{"compound": "(100)-oriented Cd2MgSe3 surface", "space_group": "C2/m", "system": "11.8 Å film", "method": "SevenNet-0+D3(BJ) (machine-learned potential)", "surface energy per unit area [J m-2]": 0.80}
{"compound": "TiCuSb", "space_group": "I4/mmm", "system": "(001) surface, 6.7 Å film", "method": "vdW-DF2", "surface energy per unit area [J m-2]": 0.48}
{"compound": "(11-20)-oriented PdAs2O6 surface", "space_group": "P-31m", "system": "7.3 Å film", "method": "PET-OMat-S (machine-learned potential)", "surface energy per unit area [J m-2]": 0.85}
{"compound": "TaRhAl2", "space_group": "P4/mmm", "system": "(110) surface, 8.3 Å film", "method": "r2SCAN+SOC", "surface energy per unit area [J m-2]": 2.16}
{"compound": "(010)-oriented Bi2Te2Se surface", "space_group": "P2_1/m", "system": "4.3 Å film", "method": "MACE-MPA-0+D3(BJ) (machine-learned potential)", "surface energy per unit area [J m-2]": 0.41}
{"compound": "NaLiCuF6", "space_group": "P312", "system": "(11-20) surface, 7.5 Å film", "method": "r2SCAN+D3(BJ)-ATM", "remark": "doubtful: it includes the strain energy of another functional's geometry", "surface energy per unit area [J m-2]": 0.58}
{"compound": "CoCuSn4", "space_group": "P4/mmm", "system": "(101) surface, 10.8 Å film", "method": "HSE", "remark": "doubtful: it includes the strain energy of another functional's geometry", "surface energy per unit area [J m-2]": 0.61}
{"compound": "(100)-oriented NbTaHf surface", "space_group": "I4mm", "system": "5.0 Å film", "method": "HISS", "remark": "doubtful: it includes the strain energy of another functional's geometry", "surface energy per unit area [J m-2]": 2.16}
{"compound": "(110)-oriented Ga2NiRh3 surface", "space_group": "P4/mmm", "system": "4.2 Å film", "method": "r²SCAN", "surface energy per unit area [J m-2]": 1.75}
{"compound": "(10-10)-oriented Bi2UO6 surface", "space_group": "P-3m1", "system": "10.0 Å film", "method": "HSE", "surface energy per unit area [J m-2]": 0.73}
{"compound": "(11-20)-oriented Sn2HfSc3C2 surface", "space_group": "P3m1", "system": "6.7 Å film", "method": "GGA-PBEsol", "surface energy per unit area [J m-2]": 1.82}
{"compound": "(001)-oriented RhTi2 surface", "space_group": "I4/mmm", "system": "4.8 Å film", "method": "r2SCAN-L", "remark": "doubtful: it includes the strain energy of another functional's geometry", "surface energy per unit area [J m-2]": 2.65}
{"compound": "(100)-oriented CuAg3 surface", "space_group": "P4/nmm", "system": "4.3 Å film", "method": "HSE", "remark": "doubtful: it includes the strain energy of another functional's geometry", "surface energy per unit area [J m-2]": 0.99}
{"compound": "(10-10)-oriented GaZr2 surface", "space_group": "P6_3/mmc", "system": "12.5 Å film", "method": "HSE12s", "remark": "doubtful: it includes the strain energy of another functional's geometry", "surface energy per unit area [J m-2]": 2.12}
{"compound": "(010)-oriented CuV5 surface", "space_group": "Cmmm", "system": "18.0 Å film", "method": "LDA", "remark": "doubtful: it includes the strain energy of another functional's geometry", "surface energy per unit area [J m-2]": 3.30}
{"compound": "(110)-oriented Mn5MoV4 surface", "space_group": "P4/mmm", "system": "8.1 Å film", "method": "GGA-PBEsol", "surface energy per unit area [J m-2]": 3.33}
{"compound": "RbAgC2", "space_group": "P4/mmm", "system": "(110) surface, 18.9 Å film", "method": "r2SCAN+rVV10", "surface energy per unit area [J m-2]": 0.23}
{"compound": "(100)-oriented HgNaPS4 surface", "space_group": "I-4", "system": "9.5 Å film", "method": "GGA-PBEsol", "remark": "doubtful: the cells may differ in a second way, such as a distortion that only some of them made, so their differences needn't come from the stated change", "surface energy per unit area [J m-2]": 0.13}
{"compound": "(110)-oriented GaCoRuZr surface", "space_group": "F-43m", "system": "6.5 Å film", "method": "PET-OMat-S (machine-learned potential)", "surface energy per unit area [J m-2]": 1.84}
{"compound": "(100)-oriented ordered InGaS1.5Se1.5 surface", "space_group": "C2", "system": "9.5 Å film", "method": "HSE", "remark": "doubtful: it includes the strain energy of another functional's geometry", "surface energy per unit area [J m-2]": 0.24}
{"compound": "(101)-oriented In2FeS4 surface", "space_group": "I-42m", "system": "14.8 Å film", "method": "HSE", "remark": "doubtful: it includes the strain energy of another functional's geometry", "surface energy per unit area [J m-2]": 0.56}
{"compound": "(100)-oriented Ag2KPSe4 surface", "space_group": "I-42m", "system": "10.3 Å film", "method": "PET-OMat-S+D3(BJ) (machine-learned potential)", "surface energy per unit area [J m-2]": 0.32}
{"compound": "(100)-oriented Bi2Co2TaSc surface", "space_group": "Pmn2_1", "system": "4.3 Å film", "method": "GGA-PBEsol", "surface energy per unit area [J m-2]": 1.51}
{"compound": "(010)-oriented ordered MoSi0.5Ge1.5 surface", "space_group": "Cm", "system": "9.8 Å film", "method": "GGA-PBEsol", "surface energy per unit area [J m-2]": 2.37}